With r2SCAN + transition-state theory with r2SCAN vibrations, we obtain for IrSi in Pnma, no. 62 (ideal stoichiometry) (remark: this method missed its lab check on diffusion in compounds; the perfect crystal would probably distort at 0 K; a lower path may exist; the crystal distorts easily, so it may depend on the cell; may not be converged with the cell's size) a D0,c(formula unit), net transport, not tracer of 0.006 cm²/s.